formula & symmetry & method & result & observed \\
\hline
TlMgGaO4 & R3m & DFT-r2SCAN & distance between the nearest gallium and oxygen atoms 1.91 Å; distance between the nearest magnesium and oxygen atoms 2.00 Å; distance between the nearest thallium and oxygen atoms 2.25 Å & - \\
cubic perovskite potassium manganese chloride & - & r²SCAN+U & Néel temperature T$_{N}$ 108 K; molecular-field ordering temperature 156 K; Curie-Weiss temperature θ$_{CW}$ -193 K; spin wave (SW) bandwidth W$_{SW}$ 16 meV; maximum magnon velocity 7.0 km s⁻¹ & KMnCl3 (phase not stated): Néel temperature = 100 K (magnetic resonance), Curie-Weiss temperature = -74 K (fit between 18 and 300 C, magnetic susceptibility) \\
Zr$_{2}$V$_{3}$Si & P6$_{3}$/mmc & DFT-r2SCAN & principal EFG component V$_{zz}$ at the Zr site -5.58 ×10²¹ V/m²; η of the EFG at Zr 0.10; magnitude of the Zr quadrupole coupling constant 23.8 MHz; position of the highest-frequency peak in the zirconium NQR spectrum 7.12 MHz; principal EFG component V$_{zz}$ at the V site -2.86 ×10²¹ V/m²; η of the EFG at V 0.35 & - \\
LaNiF5 & C2/c & r²SCAN+U & magnitude of the Ni quadrupole coupling constant 18.1 MHz; position of the highest-frequency peak in the nickel NQR spectrum 9.12 MHz & - \\
tetragonal Co2ErB2 & #139 & DFT-r2SCAN & maximum ρλ over the transport axes 17.0 ×10⁻¹⁶ Ω m² & - \\
Pd$_{8}$Pt$_{2}$Al & C2/m & DFT-r2SCAN & CIELAB lightness L* 87; a* coordinate in CIELAB color space 1; CIELAB b* 4; CIE 1976 a,b chroma 4 & - \\
Sc$_{6}$Sn$_{2}$P & P$\bar{6}$2m & DFT-r2SCAN & cell volume per atom 21.8 A^3/atom & - \\
V$_{4}$Ir$_{5}$Ga & P4/mmm & DFT-r2SCAN & bulk modulus 268 GPa & - \\
Ag$_{2}$Zn$_{5}$Ga$_{5}$ & C2/m & DFT-r2SCAN & CIELAB lightness L* 92; a* coordinate in CIELAB color space 0.00; CIELAB b* 0.00; CIE 1976 a,b chroma 0.00 & - \\
KCrP2Se5S2 & C2 & r²SCAN+rVV10 & electron density-of-states effective mass 7.4 mₑ; N$_{C}$ (300 K) 5e+20 per cm³; energy of the next same-spin conduction band above the lowest conduction band 0.03 eV; valence-band hole effective mass 5.5 mₑ; hole DOS mass m$_{dh}$ 7.0 mₑ; effective density of states at the valence band edge at room temperature 4.6e+20 per cm³ & - \\
tetragonal CeBa2NaF8 & #119 & r²SCAN+U & cell volume per atom 17.5 A^3/atom & - \\
Ba$_{2}$MnPuS$_{5}$ & Cmc2$_{1}$ & DFT-HSE06 & calculated E$_{g}$ (direct) 1.31 eV & - \\
C15 ytterbium dialuminide & - & DFT-r2SCAN & Im ε$_{inter}$ at ħω = 3 eV 14; Im ε$_{inter}$ at ħω = 5 eV 5.9 & - \\
monoclinic CeCa2F8 & #12 & DFT-r2SCAN & electron m* (∥ b) 5.4 mₑ & - \\
Li2AgVCl6 & R3 & DFT-HSE06 & magnitude of the largest V magnetic moment within atomic spheres 1.76 μB & - \\
Pb$_{4}$GeTeS$_{4}$ & R3m & r²SCAN shifted to the HSE06 gap + spin-orbit coupling & refractive index extrapolated to infinite wavelength 4.59; high-frequency relative permittivity 21.0; refractive index n (λ = 589 nm) 4.91; Δn(λ → ∞) 0.096; optical anisotropy Δn (589 nm) 0.248; direct absorption edge (α = 1 μm⁻¹) 0.53 eV & - \\
C$_{16}$H$_{10}$N$_{4}$O$_{2}$ & P$\bar{1}$ & r²SCAN+rVV10 & hole effective mass m$_{h}$* at 3° from [100] 5.8 mₑ; effective hole mass along a direction 12 degrees from the crystallographic b axis 32 mₑ & - \\
ZnInAsSe & R3m & r²SCAN+rVV10 shifted to the HSE06 gap & refractive index extrapolated to infinite wavelength 2.90; high-frequency relative permittivity 8.42; refractive index n (λ = 589 nm) 3.17; Δn(λ → ∞) 0.054; optical anisotropy Δn (589 nm) 0.007; direct absorption edge (α = 1 μm⁻¹) 1.10 eV & - \\
ZrNbRu$_{2}$ & P4/mmm & DFT-r2SCAN & average interband ε₂ between 800 and 2500 nm 35 & - \\
CaSc$_{2}$Ni$_{3}$ & P4/mmm & DFT-r2SCAN & CIELAB lightness L* 71; a* coordinate in CIELAB color space 4; CIELAB b* 4; CIE 1976 a,b chroma 6 & - \\
BaPd5As2 & Immm & DFT-r2SCAN & DOS at E$_{F}$ 0.66 per eV per atom & - \\
Nb$_{6}$AlSn & Pm$\bar{3}$ & DFT-r2SCAN & bulk modulus 166 GPa & - \\
Zr$_{3}$NiIr$_{2}$ZnAl$_{2}$ & Amm2 & DFT-r2SCAN & elastic constant C$_{44}$ 70.8 GPa; elastic constant C$_{55}$ 96.0 GPa; elastic constant C$_{66}$ 94.6 GPa & - \\
RhIr$_{3}$Ga$_{4}$ & P4/mmm & DFT-r2SCAN & CIELAB lightness L* 74; a* coordinate in CIELAB color space 1; CIELAB b* 0.00; CIE 1976 a,b chroma 1 & - \\